DFT results

Q: What does HSE06 hybrid DFT give for Be2Mg2Se3Te [R3m] (+2% uniaxial strain along [1-100], other dimensions held)?
A: The calculated Eg (direct) is 1.965 eV.